Computed values

| crystal | system | functional | remark | Bader charge of Zr (ground state) [e] | Bader charge of Zr (with the core hole, counting its charge) [e] |
|---|---|---|---|---|---|
| bare monoclinic ZrO2(-111) | surface Zr atom (bonded to 6 O and H; 0.9 Å below the adsorbate-free surface's top heavy atom) beside reacted B2H6 (rearranged), coverage 0.75 per nm² | r2SCAN on r2SCAN+rVV10 geometries | other products may be lower | 2.62 | 2.65 |